Simulation summary

In₄PdLa in P2₁/m, no. 11 by rev-vdW-DF2 -> DOS within ~0.4 eV of EF 0.374 states/eV per atom
Nb₃Ta₂C₄ in C2/m, no. 12, neutral native Nb interstitial (Nbᵢ), 27-atom cell by r2SCAN meta-GGA -> DOS within ~0.4 eV of EF 0.366 states/eV per atom
Co₇Ti₄Ge₆ in Im3̄m, no. 229, Al-for-Co substitution (Al_Co) (6-fold site), 1 in 14 by HSE06 hybrid DFT -> DOS within ~0.4 eV of EF 0.495 states/eV per atom
Ti3Ta2Al2C3 in R3m by DFT (PBEsol) -> DOS within ~0.4 eV of EF 0.339 states/eV per atom
Ag9Cu3Sn4 in Pm, Pb substituting for Sn (site 4 of 4), 1 in 8 by DFT (PBEsol) (remark: doubtful) -> DOS within ~0.4 eV of EF 0.288 states/eV per atom
PdCo₄Zr in F4̄3m, no. 216 by r2SCAN+rVV10 -> DOS within ~0.4 eV of EF 1.015 states/eV per atom, spin polarisation near the Fermi level -63.34 %, largest local spin magnetic moment μ_spin 1.811 μB
Au6Ag5Ge in Immm by DFT (PBEsol) -> DOS within ~0.4 eV of EF 0.300 states/eV per atom, shear modulus (VRH average) 23.38 GPa, Hill-averaged Young's modulus 66.43 GPa, ν_VRH 0.421, longitudinal sound speed in the polycrystalline material 3.408 km s⁻¹, vt (polycrystal) 1.261 km s⁻¹
Cr3Si in Pm-3n, Hf substituting for Cr, 1 in 24 by r2SCAN+rVV10 -> DOS within ~0.4 eV of EF 0.628 states/eV per atom